According to HSE06 on r2SCAN geometries, Nb substituting for Si at the 90° Si-core basal Shockley partial in carborundum [P6$_3$mc] (4H polytype, Burgers vector 1/3⟨1-100⟩, line along ⟨11-20⟩, glide plane (0001), core structure: glide set, with the double-period reconstruction, one defect per 12.3 Å of line) (remark: the same calculation in r2SCAN missed its lab check in Si) has a binding energy to the dislocation (positive = attractive) at a Fermi level 0.6 eV above the VBM of 1.00 eV and a binding energy to the dislocation (positive = attractive) at a Fermi level 2.91 eV above the VBM of 1.68 eV.

At the HSE06 on r2SCAN geometries level, Hf substituting for Si at the 90° Shockley partial in elemental silicon [Fd$\bar{3}$m] (Burgers vector 1/6⟨112⟩, line along ⟨110⟩, glide plane (111), core structure: glide set, with the double-period reconstruction, one defect per 15.4 Å of line) (remark: the same calculation in r2SCAN missed its lab check) shows a defect–dislocation binding energy for q = 0, positive for attraction of 1.19 eV.